Simulation summary

Crystal	System	Theory	Remark	Harmonic wavenumber (intensity-weighted mean) [cm-1]	Harmonic wavenumber with D in place of H [cm-1]
α-cristobalite SiO2(101) slab bearing 4.9 single silanols (≡Si-OH) per square nanometer of surface	band of the Si-O stretch of OH bonded to Si (mixed with the motion of the slab's own bonds; 2 modes per cell) at the reacting site before the step O-HfI3* + NH3 → O-HfI2(NH2)* + HI (earlier: HfI4 binds at O-H and loses I as HI), in-plane cell area of 1.6 nm²	r2SCAN+rVV10	such values missed their lab check in r2SCAN+rVV10	975	952